r2SCAN+SOC predicts that MgCu2SiS2Se2 (Fmm2) has a calculated direct band gap of 1.661 eV.

hybrid DFT (HSE06) predicts that the (010) surface of Cu2CdSiSe3Te (Cm) (12.3 Å film) has a calculated direct band gap of 2.036 eV.

DFT (r2SCAN) predicts that a (0 1 0) slab of CuGa₂AsSe₂ (Cmc2₁, #36) (6.8 Å thick film) has a calculated direct band gap of 1.253 eV.

HSEsol predicts that a (112̄0) slab of InAl₃N₂P₂ (P3m1, #156) (5.3 Å thick film) has a calculated direct band gap of 1.878 eV.

DFT (PBEsol) gives the (100) surface of Si3Ge2Sn (I-4m2) (8.0 Å film, hydrogen-capped) a calculated direct band gap of 0.700 eV.

DFT (r2SCAN) gives a (0 1 0) slab of alpha-OsP₄ (P2₁/c, #14) (9.3 Å thick film) a calculated direct band gap of 0.572 eV. Experimentally, bulk OsP4 (h, triclinic, P-1) has a band gap of 0.6 eV (powder, 450 to 500 K, thermal gap, twice the resistivity activation energy, resistivity vs temperature).

hybrid DFT (HSE06) predicts that a (0 0 1) slab of AuAlS₂ (C2/c, #15) (8.8 Å thick film) has a calculated direct band gap of 2.905 eV.

DFT (PBEsol) gives a (1 1 0) slab of PtNiSb₄ (P2/m, #10) (6.3 Å thick film) (remark: doubtful: the gap is so narrow that the bands may be crossed or inverted) a calculated direct band gap of 0.301 eV.

DFT (PBEsol) predicts that a (101̄0) slab of beta-SrCN₂ (5.7 Å thick film) has a calculated direct band gap of 1.048 eV.

hybrid DFT (HSE06) gives a (1 0 0) slab of BaCuSF (P4/nmm, #129) (12.1 Å thick film) a calculated direct band gap of 2.812 eV. In experiments on BaCuSF (P4/nmm), the band gap is 3.2 eV (298 K, bulk, undoped).

DFT (PBEsol) predicts that a thin (001)-oriented layer of Sr₂SbBr (thickness ≈ 10 Å, indexed as {100} in the underlying cubic cell) has a calculated direct band gap of 0.966 eV.

sX-LDA predicts that a (0 1 0) slab of Cs₂SnHg₂Te₄ (C2/m, #12) (9.4 Å thick film) has a calculated direct band gap of 1.121 eV.

hybrid DFT (HSE06) predicts that a (1 1 0) slab of antifluorite Rb₂O (4.7 Å thick film) has a calculated direct band gap of 1.526 eV.

HISS gives a sheet of Sb6SSe3Te5 (Cm) (1 layer) a calculated direct band gap of 1.339 eV.

hybrid DFT (HSE06) gives the (010) surface of ZnO (Pbca) (9.6 Å film) a calculated direct band gap of 2.904 eV. In the lab, bulk ZnO (P63mc) shows a band gap of 3.2 eV (bulk).

r2SCAN+D4 predicts that a (1 0 0) slab of Hg₃STe₂ (Imm2, #44) (6.7 Å thick film) has a calculated direct band gap of 1.058 eV.